{"formula": "Zr2SnPtSe8", "case": "sheet", "xc": "HSE", "remark": "doubtful: it includes the strain energy of another functional's geometry", "ΔE_mix vs. isostructural 2D ZrSnSe4 and 2D ZrPtSe4 [meV atom⁻¹]": -9.318}